Calculated properties

According to r²SCAN, Mo₃Si/InP(001) has a specific interfacial energy of 0.97 J/m2.

At the r²SCAN+rVV10 with HSE06 band edges level, the tetragonal Si₃Ge(112) [diamond structure (110)]/cubic Ge(110) interface (remark: not checked against measurements) shows a valence band discontinuity ΔE_v (positive if higher in Si₃Ge) of -0.67 eV and a conduction band discontinuity ΔE_c (positive if higher in Si₃Ge) of -0.52 eV.

According to r²SCAN+rVV10, Os(0001) on Mo2C(101) (ζ-Fe2N structure) has a separation between the metal and substrate slabs of 1.88 Å.

At the r²SCAN level, YSi on Si(001), with segregated Sn shows a specific interfacial energy of 0.85 J/m2.

According to r²SCAN+rVV10 with HSE06 band edges, the monoclinic HfSe₃(001)/cubic GeTe(110) interface has a valence band discontinuity ΔE_v (positive if higher in HfSe₃) of -1.01 eV and a conduction band discontinuity ΔE_c (positive if higher in HfSe₃) of -0.46 eV.

At the r²SCAN+rVV10 level, an α-Ti₃SiC₂(101̄2)/tetragonal Ba₂ZrO₄(001) junction (remark: this method failed a lab check: work of separation) shows an ideal work of separation (W_sep) of 0.93 J/m2.

According to r²SCAN, Al substituting for Ge at the NiGe(001)/Ge(001) interface (impurity sheet density 1.03×10¹⁴ cm⁻²) (remark: the Fermi level reaches a band edge; an idealized interface; this method failed its lab check) has an electron SBH of 0.38 eV and a hole barrier height of -0.03 eV.

According to dielectric-dependent PBE0, an InAlAs₂ channel with an a-Hf₀.₈Ga₀.₂O₁.₉ dielectric (remark: a learned potential made the glass; this method failed its lab check) has a calculated E_g (insulator) of 5.718 eV.